{"formula": "solute Mn atom at the [001] symmetric tilt CSL boundary Σ17(410) in fcc Cu", "case": "solute coverage of one atom per 0.79 nm²", "xc": "r2SCAN", "remark": "this method missed its lab check", "segregation energy from a substitutional site in bulk Cu (negative if bound) (most stable site) [eV]": -0.58}